GGA-PBEsol gives the (101) EuFe2Si2 surface (I4/mmm, #139) (slab thickness = 7.3 Å) an average nearest-neighbor distance of 2.330 Å, a film thickness measured between the outermost atomic centers of 6.440 Å and a shortest interatomic distance of 2.210 Å.

HSE gives the (11-20) Cd2MgSTe2 surface (P3m1, #156) (slab thickness = 6.6 Å) an average nearest-neighbor distance of 2.627 Å, a film thickness measured between the outermost atomic centers of 5.076 Å and a shortest interatomic distance of 2.467 Å.

GGA-PBEsol predicts that the (010) C4CrHf2Ti surface (C2/m, #12) (slab thickness = 7.8 Å) has an average nearest-neighbor distance of 2.025 Å, a film thickness measured between the outermost atomic centers of 6.259 Å and a shortest interatomic distance of 1.876 Å.

r²SCAN gives the (110) Al4ScY5 surface (P4/mmm, #123) (slab thickness = 10.1 Å) an average nearest-neighbor distance of 3.093 Å, a film thickness measured between the outermost atomic centers of 8.076 Å and a shortest interatomic distance of 3.003 Å.

r²SCAN gives the (001) surface of Ti6CN2 (P42/mnm) (4.6 Å film) an average nearest-neighbor distance of 1.963 Å, a film thickness measured between the outermost atomic centers of 3.031 Å and a shortest interatomic distance of 1.905 Å.

r²SCAN gives the (0001) Fe6Ge4Zr surface (R-3m, #166) (slab thickness = 6.6 Å) (remark: not the ground state) an average nearest-neighbor distance of 2.583 Å, a film thickness measured between the outermost atomic centers of 5.575 Å and a shortest interatomic distance of 2.543 Å.

r²SCAN gives the (100) CrV5W2 surface (I4/mmm, #139) (slab thickness = 4.2 Å) an average nearest-neighbor distance of 2.396 Å, a film thickness measured between the outermost atomic centers of 2.185 Å and a shortest interatomic distance of 2.275 Å.

HSE predicts that the (010) F8MgSrZn2 surface (Cmmm, #65) (slab thickness = 10.6 Å) has an average nearest-neighbor distance of 2.018 Å, a film thickness measured between the outermost atomic centers of 9.558 Å and a shortest interatomic distance of 1.890 Å.

r²SCAN predicts that the (100) AsSr surface (Immm, #71) (slab thickness = 9.1 Å) has an average nearest-neighbor distance of 2.767 Å, a film thickness measured between the outermost atomic centers of 6.649 Å and a shortest interatomic distance of 2.455 Å.

HSE gives the (100) AgBaInP2 surface (C2/m, #12) (slab thickness = 12.9 Å) an average nearest-neighbor distance of 2.678 Å, a film thickness measured between the outermost atomic centers of 10.46 Å and a shortest interatomic distance of 2.538 Å.

r²SCAN predicts that the (110) surface of V3Cr (P4/mmm) (6.2 Å film) has an average nearest-neighbor distance of 2.480 Å, a film thickness measured between the outermost atomic centers of 4.115 Å and a shortest interatomic distance of 2.448 Å.

r²SCAN predicts that the (110) Ta4TiW5 surface (P4/mmm, #123) (slab thickness = 4.5 Å) has an average nearest-neighbor distance of 2.634 Å, a film thickness measured between the outermost atomic centers of 2.201 Å and a shortest interatomic distance of 2.597 Å.

r²SCAN gives the (010) surface of Ti5NbCo6 (Immm) (9.7 Å film) an average nearest-neighbor distance of 2.446 Å, a film thickness measured between the outermost atomic centers of 9.062 Å and a shortest interatomic distance of 2.356 Å.

r²SCAN predicts that the (110) rock-salt indium arsenide surface (Fm-3m, #225) (slab thickness = 8.0 Å) has an average nearest-neighbor distance of 2.712 Å, a film thickness measured between the outermost atomic centers of 6.212 Å and a shortest interatomic distance of 2.711 Å.

HSE predicts that the (010) ordered InP0.5Sb0.5 surface (Cm, #8) (slab thickness = 6.6 Å) has an average nearest-neighbor distance of 2.614 Å, a film thickness measured between the outermost atomic centers of 5.133 Å and a shortest interatomic distance of 2.511 Å.

r²SCAN predicts that the (11-20) AuIn2Ni surface (P-3m1, #164) (slab thickness = 8.3 Å) has an average nearest-neighbor distance of 2.581 Å, a film thickness measured between the outermost atomic centers of 6.156 Å and a shortest interatomic distance of 2.557 Å.

HSE predicts that the (010) surface of NaHgSe (C2/m) (5.4 Å film) has an average nearest-neighbor distance of 2.591 Å, a film thickness measured between the outermost atomic centers of 2.647 Å and a shortest interatomic distance of 2.468 Å.

r²SCAN predicts that the (100) GeOZr3 surface (Cmcm, #63) (slab thickness = 5.3 Å) has an average nearest-neighbor distance of 2.324 Å, a film thickness measured between the outermost atomic centers of 4.019 Å and a shortest interatomic distance of 2.182 Å.

r²SCAN gives the (100) AlBaFSi surface (P4/nmm, #129) (slab thickness = 12.6 Å) an average nearest-neighbor distance of 2.535 Å, a film thickness measured between the outermost atomic centers of 10.82 Å and a shortest interatomic distance of 2.430 Å.

GGA-PBEsol predicts that a (010) surface slab of AgCaGe2 (approximately 8 Å thick, indexed in the ordered unit cell, with Cd on the outermost Ag sites) has an average nearest-neighbor distance of 2.681 Å, a height difference Δz between the highest and lowest atoms of 7.061 Å and a d_NN between a substituted site and the rest of the film of 2.634 Å.

r²SCAN predicts that the (001) CaPRh surface (P213, #198) (slab thickness = 9.2 Å) has an average nearest-neighbor distance of 2.456 Å, a film thickness measured between the outermost atomic centers of 8.176 Å and a shortest interatomic distance of 2.193 Å.

GGA-PBEsol gives a (100) surface slab of AgBaCuSb2 (approximately 7 Å thick, indexed in the ordered unit cell, with Co on the outermost Cu sites) an average nearest-neighbor distance of 2.747 Å, a height difference Δz between the highest and lowest atoms of 4.948 Å and a d_NN between a substituted site and the rest of the film of 2.451 Å.

r²SCAN predicts that the (001) surface of Ca2Ag3In2 (C2/m) (13.1 Å film) has an average nearest-neighbor distance of 2.913 Å, a film thickness measured between the outermost atomic centers of 12.05 Å and a shortest interatomic distance of 2.763 Å.

r²SCAN gives the (11-20) IrKSe2 surface (R-3m, #166) (slab thickness = 5.8 Å) an average nearest-neighbor distance of 2.654 Å, a film thickness measured between the outermost atomic centers of 5.052 Å and a shortest interatomic distance of 2.414 Å.